Calculated properties

At the DFT (PBEsol) level, vanadium aluminium carbide MAX phase shows an atomic volume of 11.7 A^3/atom.